With harmonic transition-state theory on optB88-vdW//rev-vdW-DF2, we obtain for the dissociation step *CNH₂ → *NH₂ + *C on the (111) facet of Cu (remark: the same calculation in rev-vdW-DF2 missed its lab check on barriers) a log10 of the forward rate constant in s⁻¹ (200 °C) of -12.3, a log10 of the forward rate constant in s⁻¹ (300 °C) of -8.0, a log10 of the forward rate constant in s⁻¹ (400 °C) of -4.9 and a log10 of the backward rate constant in s⁻¹ (300 °C, per site at unit coverages) of 6.1. With ωB97M-V//ωB97X-D3(BJ), we obtain for gaseous Ir(Me-amd)(CO)2 (name: dicarbonyl(N,N'-dimethylacetamidinato)iridium) a N 2p share of the orbital emptied by vertical ionization of 68 %, a Ir 5d share of the orbital emptied by vertical ionization of 18 %, a H 1s share of the orbital emptied by vertical ionization of 8 % and a root-mean-square radius of the orbital emptied by vertical ionization of 1.9 Å.